ordered Ga$_{0.4}$Al$_{0.6}$P in I$\bar{4}$m2, No. 119, at 3 GPa | PET-OMat-S (machine-learned potential) (remark: without LO-TO splitting) | highest zone-center phonon 479 cm-1